Simulation summary

Task: estimate the optB88-vdW//rev-vdW-DF2 result for chd adsorbed on Ru(0001) precovered with 1.3 dmpd per nm² (1.59 nm² cell, chd: 1,3-cyclohexadiene, dmpd: 2,4-dimethylpentadienyl) (remark: the same calculation in rev-vdW-DF2 missed its lab check on clean surfaces).
Answer: adsorption energy (negative if bound) -2.02 eV

Q: What does rev-vdW-DF2 give for adsorbed HCOOH on Rh(111) bearing 1.3 preadsorbed 1,1,1,5,5,5-hexafluoroacetylacetonate (hfac) groups per nm² (1.57 nm² cell, hfac: hexafluoroacetylacetonate) (remark: this method missed its lab check on clean surfaces)?
A: The adsorption energy (negative if bound) is -0.88 eV.

Task: estimate the RPBE//rev-vdW-DF2 result for SiH2I2 on Si-terminated C54 TiSi2(111) with 10.3 preadsorbed Cl atoms per nm² (surface cell area 1.36 nm²) (remark: the same calculation in rev-vdW-DF2 missed its lab check on clean surfaces; the surface itself rearranges; the layer rearranges into a lower form than its reference; the layer has a lower arrangement that the search missed; may include a further rebuilding of the surface).
Answer: adsorption energy (negative if bound) 0.31 eV

Task: estimate the rev-vdW-DF2//r²SCAN+rVV10 result for CF3(ads) on a-Al2O3, OH site density 7.2 /nm² (molecularly adsorbed at 0.90 per nm²) (remark: not checked against measurements; one small patch, and a learned potential made the glass; the surface is metastable, as it has a lower form).
Answer: adsorption energy (negative if bound) -0.30 eV

Q: What does r²SCAN+rVV10//rev-vdW-DF2 give for W(CH3)6 adsorbed on the silicon-terminated (112) face of tetragonal WSi2 already covered with 7.2 hydrogen atoms per square nanometer (surface cell area 1.24 nm²) (remark: the same calculation in rev-vdW-DF2 missed its lab check on clean surfaces)?
A: The adsorption energy (negative if bound) is -0.68 eV and the change in adsorption energy from the clean surface (positive if weaker) is -0.08 eV.

Task: estimate the r²SCAN+rVV10//rev-vdW-DF2 result for H2 adsorbed on the Ir(111) surface precovered with 7.8 × 10^14 NH/cm² (surface cell area 1.03 nm²) (remark: the same calculation in rev-vdW-DF2 missed its lab check on clean surfaces; the layer rearranges into a lower form than its reference).
Answer: adsorption energy (negative if bound) -0.13 eV and change in adsorption energy from the clean surface (positive if weaker) -0.08 eV

Task: estimate the RPBE-D3//r²SCAN+rVV10 result for RuCp2 adsorbed on hydroxylated MgO(111), with 13.1 bridging OH per nm² (molecularly adsorbed at 1.09 per nm²) (remark: not checked against measurements).
Answer: adsorption energy (negative if bound) -0.74 eV

Q: What does optB88-vdW//rev-vdW-DF2 give for Sc(MeCp)3 adsorbed on Al/Sc-terminated Al3Sc(111) precovered with 6.9 CH3 per nm² (surface cell area 2.03 nm²) (remark: the same calculation in rev-vdW-DF2 missed its lab check on clean surfaces)?
A: The adsorption energy (negative if bound) is -0.81 eV.

Task: estimate the rev-vdW-DF2//r²SCAN+rVV10 result for NF3 adsorbed on fluorinated anatase TiO2(101), with 5.2 terminal F and 5.2 bridging F per nm² (coverage 0.86 per nm², intact) (remark: not checked against measurements).
Answer: adsorption energy (negative if bound) -0.14 eV

Q: What does rev-vdW-DF2 give for SiCl4 adsorbed on Si-terminated PtSi(011) (axes b < a < c) precovered with 5.1 Cl per nm² (surface cell area 1.58 nm²) (remark: this method missed its lab check on clean surfaces)?
A: The adsorption energy (negative if bound) is -0.27 eV and the change in adsorption energy from the clean surface (positive if weaker) is 0.12 eV.

Q: What does ωB97M-V//r²SCAN+rVV10 give for adsorbed CO on β-Si3N4(0001) terminated with 6.0 Cl plus 6.0 NH per nm² (molecularly adsorbed at 0.67 per nm²) (remark: not checked against measurements)?
A: The adsorption energy (negative if bound) is -0.10 eV.

Task: estimate the RPBE//rev-vdW-DF2 result for Si3H8 adsorbed on Ru/Si-terminated CsCl-type RuSi(110) precovered with 7.2 Cl per nm² (0.97 nm² cell) (remark: the same calculation in rev-vdW-DF2 missed its lab check on clean surfaces; the surface itself rearranges; the layer rearranges into a higher form than its reference, and a lower one may exist; it may split as it lands).
Answer: adsorption energy (negative if bound) -0.41 eV

Task: estimate the ωB97M-V//r²SCAN+rVV10 result for AlHMe2 adsorbed on Si(111), with one H on each top Si atom (coverage 0.87 per nm², intact) (remark: not checked against measurements; counts from the monomer, though the vapour can be largely dimers).
Answer: adsorption energy (negative if bound) -0.49 eV

Q: What does r²SCAN+rVV10//rev-vdW-DF2 give for CH3 adsorbed on Si-terminated tetragonal MoSi2(112) precovered with 6.5 CH3 per nm² (1.24 nm² cell) (remark: the same calculation in rev-vdW-DF2 missed its lab check on clean surfaces; the surface itself rearranges; the layer rearranges into a higher form than its reference, and a lower one may exist; the layer has a lower arrangement that the search missed; may include a further rebuilding of the surface)?
A: The adsorption energy (negative if bound) is -1.22 eV and the change in adsorption energy from the clean surface (positive if weaker) is 1.58 eV.

Q: What does r²SCAN+rVV10//rev-vdW-DF2 give for adsorbed AlCl2F on Al-terminated Ni2Al3(10-11) (remark: the same calculation in rev-vdW-DF2 missed its lab check)?
A: The adsorption energy (negative if bound) is -2.75 eV and the formation energy (against Al(s), HCl(g), HF(g) and H2(g)) is -6.10 eV.

Task: estimate the RPBE//rev-vdW-DF2 result for I_ad on the Si-terminated TaSi2(10-12) slab already carrying 9.2 Cl adatoms per nm² (surface cell area 1.53 nm²) (remark: the same calculation in rev-vdW-DF2 missed its lab check on clean surfaces; the surface itself rearranges; the layer has a lower arrangement that the search missed; may include a further rebuilding of the surface; the layer is metastable).
Answer: adsorption energy (negative if bound) -0.36 eV and change in adsorption energy from the clean surface (positive if weaker) 1.68 eV